formula & space group & theory & result \\
\hline
BaCu$_{9}$Sn$_{4}$ & #140 & r2SCAN & Sn 5p electron count per atom (filled states) 3.4; centre of gravity of the occupied Sn 5p states with respect to the Fermi energy -3.48 eV \\
Am$_{3}$SbO$_{7}$ & #2 & r2SCAN & Sb 5p electron count per atom (filled states) 1.1; Sb 5p-band center vs. VBM (occupied states) -6.90 eV; O 2p electron count per atom (filled states) 4.8; O 2p-band center vs. VBM (occupied states) -4.58 eV \\
Tl$_{3}$OsBr$_{2}$Cl$_{6}$ & #12 & r2SCAN+rVV10 & Tl 6s electron count per atom (filled states) 1.9; Tl 6s-band center vs. VBM (occupied states) -3.62 eV; Tl 6p electron count per atom (filled states) 0.8; Os 5d electron count per atom (filled states) 5.9; Os 5d-band center vs. VBM (occupied states) -4.21 eV; Br 4p electron count per atom (filled states) 5.4 \\
Mg$_{4}$Sn$_{5}$ & #139 & r2SCAN & Sn 5s electron count per atom (filled states) 1.8; centre of gravity of the occupied Sn 5s states with respect to the Fermi energy -6.93 eV; Sn 5p electron count per atom (filled states) 3.0; centre of gravity of the occupied Sn 5p states with respect to the Fermi energy -3.10 eV \\
Ag$_{2}$SnSe$_{3}$ & #36 & r2SCAN+rVV10 & Ag 4d electron count per atom (filled states) 9.8; Ag 4d-band center vs. VBM (occupied states) -3.37 eV; Sn 5s electron count per atom (filled states) 1.3; Sn 5s-band center vs. VBM (occupied states) -8.44 eV; Sn 5p electron count per atom (filled states) 2.0; Se 4p electron count per atom (filled states) 4.7 \\
CaRh$_{2}$Sb$_{2}$ & #129 & r2SCAN & Rh 4d electron count per atom (filled states) 8.6; centre of gravity of the occupied Rh 4d states with respect to the Fermi energy -2.73 eV; Sb 5s electron count per atom (filled states) 1.6; centre of gravity of the occupied Sb 5s states with respect to the Fermi energy -10.24 eV; Sb 5p electron count per atom (filled states) 3.5; centre of gravity of the occupied Sb 5p states with respect to the Fermi energy -3.91 eV \\
Cu$_{6}$TaNbSe$_{8}$ & #216 & r2SCAN & Cu 3d electron count per atom (filled states) 9.7; Cu 3d-band center vs. VBM (occupied states) -2.17 eV; Ta 5d electron count per atom (filled states) 4.0; Nb 4d electron count per atom (filled states) 4.2; Nb 4d-band center vs. VBM (occupied states) -3.13 eV; Se 4p electron count per atom (filled states) 4.6 \\
Ca$_{2}$PdGa$_{10}$ & #139 & r2SCAN & Pd 4d electron count per atom (filled states) 9.2; centre of gravity of the occupied Pd 4d states with respect to the Fermi energy -4.06 eV; Ga 4s electron count per atom (filled states) 1.1; centre of gravity of the occupied Ga 4s states with respect to the Fermi energy -6.78 eV; Ga 4p electron count per atom (filled states) 2.2; centre of gravity of the occupied Ga 4p states with respect to the Fermi energy -3.64 eV \\
Fe13Ga9 & C2/m & r2SCAN & Fe 3d electron count per atom (filled states) 6.7; centre of gravity of the occupied Fe 3d states with respect to the Fermi energy -2.80 eV; Ga 4s electron count per atom (filled states) 1.2; centre of gravity of the occupied Ga 4s states with respect to the Fermi energy -7.16 eV; Ga 4p electron count per atom (filled states) 2.5; centre of gravity of the occupied Ga 4p states with respect to the Fermi energy -3.82 eV \\
Y$_{6}$Rh$_{2}$Al & #71 & r2SCAN & Y 4d electron count per atom (filled states) 2.0; centre of gravity of the occupied Y 4d states with respect to the Fermi energy -1.66 eV; Rh 4d electron count per atom (filled states) 8.4; centre of gravity of the occupied Rh 4d states with respect to the Fermi energy -2.69 eV; Al 3p electron count per atom (filled states) 2.5; centre of gravity of the occupied Al 3p states with respect to the Fermi energy -1.68 eV \\
YTiN$_{2}$ & #166 & r2SCAN & Y 4d electron count per atom (filled states) 1.6; centre of gravity of the occupied Y 4d states with respect to the Fermi energy -3.94 eV; Ti 3d electron count per atom (filled states) 2.3; centre of gravity of the occupied Ti 3d states with respect to the Fermi energy -3.70 eV; N 2p electron count per atom (filled states) 4.2; centre of gravity of the occupied N 2p states with respect to the Fermi energy -4.32 eV \\
V$_{2}$Rh$_{3}$ & #71 & r2SCAN & V 3d electron count per atom (filled states) 3.8; centre of gravity of the occupied V 3d states with respect to the Fermi energy -2.16 eV; Rh 4d electron count per atom (filled states) 8.2; centre of gravity of the occupied Rh 4d states with respect to the Fermi energy -3.17 eV \\
CaCu6Ga2 & P4/mmm & r2SCAN & Cu 3d electron count per atom (filled states) 9.8; centre of gravity of the occupied Cu 3d states with respect to the Fermi energy -3.06 eV; Ga 4s electron count per atom (filled states) 1.3; centre of gravity of the occupied Ga 4s states with respect to the Fermi energy -6.79 eV; Ga 4p electron count per atom (filled states) 2.9; centre of gravity of the occupied Ga 4p states with respect to the Fermi energy -2.77 eV \\
MoFe$_{2}$Ge$_{3}$ & #26 & r2SCAN & Mo 4d electron count per atom (filled states) 5.5; centre of gravity of the occupied Mo 4d states with respect to the Fermi energy -2.47 eV; Fe 3d electron count per atom (filled states) 6.8; centre of gravity of the occupied Fe 3d states with respect to the Fermi energy -2.70 eV; Ge 4s electron count per atom (filled states) 1.4; centre of gravity of the occupied Ge 4s states with respect to the Fermi energy -9.02 eV \\
Ba$_{2}$Pd$_{6}$GaSb & #166 & r2SCAN & Ba 5p electron count per atom (filled states) 6.0; centre of gravity of the occupied Ba 5p states with respect to the Fermi energy -13.56 eV; Pd 4d electron count per atom (filled states) 9.5; centre of gravity of the occupied Pd 4d states with respect to the Fermi energy -2.42 eV; Ga 4s electron count per atom (filled states) 1.2; centre of gravity of the occupied Ga 4s states with respect to the Fermi energy -6.72 eV \\
CuZn$_{2}$F$_{6}$ & #136 & r2SCAN+U & Cu 3d electron count per atom (filled states) 9.1; Cu 3d-band center vs. VBM (occupied states) -3.00 eV; Zn 3d electron count per atom (filled states) 10; Zn 3d-band center vs. VBM (occupied states) -3.32 eV; F 2p electron count per atom (filled states) 5.8; F 2p-band center vs. VBM (occupied states) -3.26 eV \\
Ca$_{2}$Ir$_{2}$In$_{3}$Al & #8 & r2SCAN & Ir 5d electron count per atom (filled states) 8.4; centre of gravity of the occupied Ir 5d states with respect to the Fermi energy -2.33 eV; In 5s electron count per atom (filled states) 1.2; centre of gravity of the occupied In 5s states with respect to the Fermi energy -5.75 eV; In 5p electron count per atom (filled states) 2.3; centre of gravity of the occupied In 5p states with respect to the Fermi energy -2.93 eV \\
La$_{5}$Ag$_{3}$ & #123 & r2SCAN & La 5d electron count per atom (filled states) 2.3; centre of gravity of the occupied La 5d states with respect to the Fermi energy -1.28 eV; La 4f electron count per atom (filled states) 0.1; centre of gravity of the occupied La 4f states with respect to the Fermi energy -1.09 eV; Ag 4d electron count per atom (filled states) 9.7; centre of gravity of the occupied Ag 4d states with respect to the Fermi energy -5.03 eV \\
CrMnCoGe & #216 & r2SCAN & Ge 4s electron count per atom (filled states) 1.4; centre of gravity of the occupied Ge 4s states with respect to the Fermi energy -10.06 eV; Ge 4p electron count per atom (filled states) 3.3; centre of gravity of the occupied Ge 4p states with respect to the Fermi energy -4.49 eV \\
Fr$_{2}$CuMnS$_{4}$ & #70 & r2SCAN+rVV10 & Cu 3d electron count per atom (filled states) 9.5; Cu 3d-band center vs. VBM (occupied states) -2.59 eV; Mn 3d electron count per atom (filled states) 5.4; Mn 3d-band center vs. VBM (occupied states) -3.24 eV; S 3p electron count per atom (filled states) 4.8; S 3p-band center vs. VBM (occupied states) -2.82 eV \\
CoRh$_{6}$Pd & #12 & r2SCAN & Co 3d electron count per atom (filled states) 7.5; centre of gravity of the occupied Co 3d states with respect to the Fermi energy -3.03 eV; Rh 4d electron count per atom (filled states) 8.2; centre of gravity of the occupied Rh 4d states with respect to the Fermi energy -2.97 eV; Pd 4d electron count per atom (filled states) 9.2; centre of gravity of the occupied Pd 4d states with respect to the Fermi energy -3.40 eV \\
CsZnGaBr$_{4}$ & #11 & r2SCAN+rVV10 & Cs 5p electron count per atom (filled states) 6.0; Cs 5p-band center vs. VBM (occupied states) -7.52 eV; Zn 3d electron count per atom (filled states) 10; Zn 3d-band center vs. VBM (occupied states) -6.25 eV; Ga 4s electron count per atom (filled states) 1.9; Ga 4s-band center vs. VBM (occupied states) -2.95 eV \\
KNpF6 & P-31c & r2SCAN+U & F 2p electron count per atom (filled states) 5.4; F 2p-band center vs. VBM (occupied states) -3.22 eV \\
ZnNiMoO(PO4)2 & Pnma & r2SCAN+U & P 3p electron count per atom (filled states) 1.0; P 3p-band center vs. VBM (occupied states) -7.09 eV; O 2p electron count per atom (filled states) 5.1; O 2p-band center vs. VBM (occupied states) -4.80 eV \\
Y3MgC & Pm-3m & r2SCAN & Y 4d electron count per atom (filled states) 2.1; centre of gravity of the occupied Y 4d states with respect to the Fermi energy -1.39 eV; C 2p electron count per atom (filled states) 3.4; centre of gravity of the occupied C 2p states with respect to the Fermi energy -1.91 eV \\
CsNaGe$_{2}$Br$_{6}$ & #15 & r2SCAN+rVV10 & Cs 5p electron count per atom (filled states) 6.0; Cs 5p-band center vs. VBM (occupied states) -7.38 eV; Ge 4s electron count per atom (filled states) 1.8; Ge 4s-band center vs. VBM (occupied states) -5.98 eV; Ge 4p electron count per atom (filled states) 1.9; Br 4p electron count per atom (filled states) 5.4 \\
Ti$_{2}$V$_{2}$Mo$_{5}$ & #1 & r2SCAN & Ti 3d electron count per atom (filled states) 2.8; centre of gravity of the occupied Ti 3d states with respect to the Fermi energy -1.58 eV; V 3d electron count per atom (filled states) 3.8; centre of gravity of the occupied V 3d states with respect to the Fermi energy -1.48 eV; Mo 4d electron count per atom (filled states) 5.3; centre of gravity of the occupied Mo 4d states with respect to the Fermi energy -2.22 eV \\
CuMnF$_{6}$ & #2 & r2SCAN+U & Cu 3d electron count per atom (filled states) 9.0; Cu 3d-band center vs. VBM (occupied states) -3.00 eV; Mn 3d electron count per atom (filled states) 4.6; Mn 3d-band center vs. VBM (occupied states) -4.24 eV; F 2p electron count per atom (filled states) 5.6; F 2p-band center vs. VBM (occupied states) -2.98 eV \\
Y$_{11}$Ni$_{4}$Ge$_{6}$ & #12 & r2SCAN & Y 4d electron count per atom (filled states) 2.0; centre of gravity of the occupied Y 4d states with respect to the Fermi energy -1.90 eV; Ni 3d electron count per atom (filled states) 8.8; centre of gravity of the occupied Ni 3d states with respect to the Fermi energy -1.92 eV; Ge 4s electron count per atom (filled states) 1.4; centre of gravity of the occupied Ge 4s states with respect to the Fermi energy -8.42 eV \\
Hf$_{5}$PdSb$_{3}$ & #193 & r2SCAN & Hf 5d electron count per atom (filled states) 3.3; centre of gravity of the occupied Hf 5d states with respect to the Fermi energy -2.36 eV; Pd 4d electron count per atom (filled states) 9.2; centre of gravity of the occupied Pd 4d states with respect to the Fermi energy -3.84 eV; Sb 5s electron count per atom (filled states) 1.4; centre of gravity of the occupied Sb 5s states with respect to the Fermi energy -10.60 eV \\
RbKAs$_{2}$S$_{4}$ & #5 & r2SCAN+rVV10 & Rb 4p electron count per atom (filled states) 6.0; Rb 4p-band center vs. VBM (occupied states) -10.15 eV; K 3p electron count per atom (filled states) 6.0; K 3p-band center vs. VBM (occupied states) -13.21 eV; As 4s electron count per atom (filled states) 1.8; As 4s-band center vs. VBM (occupied states) -10.03 eV \\
cubic F6Fr2InSc & Fm-3m & r2SCAN & Sc 3d electron count per atom (filled states) 1.1; Sc 3d-band center vs. VBM (occupied states) -4.32 eV; In 5s electron count per atom (filled states) 1.8; In 5s-band center vs. VBM (occupied states) -1.23 eV; In 5p electron count per atom (filled states) 0.5; In 5p-band center vs. VBM (occupied states) -4.86 eV \\